Crystal  Symmetry  Case  Method  Result
Al2Te5  Cmc21  +1% biaxial strain in the (001) plane  DFT-LDA  calculated E<sub>gap</sub> 0.98 eV
C<sub>4</sub>F<sub>12</sub>P<sub>2</sub>  No. 2  at 1 gigapascals  HSE06+D3(BJ)  calculated minimum vertical band gap 5.269 eV